DFT results

Calculations on tetragonal CdBeGe2P4 in I-4, #82 with DFT (r2SCAN) yield a net moment of 0.0 μB/atom.

Calculations on monoclinic Dy14Pb3S24 in C2, #5 with hybrid DFT (HSE06) (remark: 4f moments left out) yield a net moment of 0.0 μB/atom.

Calculations on antiperovskite Ba3SnO in Pm-3m with r2SCAN+rVV10 yield a net moment of 0.0 μB/atom.

With DFT (r2SCAN), we obtain for tetragonal LiBS2 (lithium metathioborate) in I-42d, #122 a net moment of 0.0 μB/atom.